First-principles data

Task: estimate the r2SCAN result for InZnSrBa (F4̄3m, cubic).
Answer: interband ε2 at 0.5 eV 25, interband ε2 at 0.75 eV 46, interband ε2 at 1 eV 24, interband ε2 at 1.25 eV 20, interband ε2 at 1.5 eV 14 and interband ε2 at 2 eV 16

Q: What does r2SCAN give for MgLu₂Ge₂ (P4/mbm, tetragonal)?
A: The interband ε2 at 0.5 eV is 17, the interband ε2 at 0.75 eV is 22, the interband ε2 at 1 eV is 20, the interband ε2 at 1.25 eV is 15, the interband ε2 at 1.5 eV is 16 and the interband ε2 at 2 eV is 20.